CCSD(T)//ωB97X-D3(BJ) gives dissociative ionization of gaseous SnF3(OH) by electron impact to give SnF3 + OH⁺ + 2 e⁻ (remark: not checked against measurements) a thermochemical threshold energy at 0 K of 16.70 eV.